Calculated properties

crystal  system  method  remark  result
gaseous As(NMe2)⁺  doublet, cation of: (dimethylamido)arsenic  ωB97X-D3(BJ)  -  R_As–N 1.721 Å
gaseous AsN⁻  doublet, anion of: arsenic mononitride  ωB97X-D3(BJ)  -  R_As–N 1.664 Å
gaseous As(NMe2)  -  PBE0-D3(BJ)  a ground state's spin is unsure  As-N internuclear separation (center-ligand) 1.786 Å; intrinsic atomic orbital charge on the central As 0.09 e; net atomic charge of the central arsenic atom by Bader partitioning 0.38 e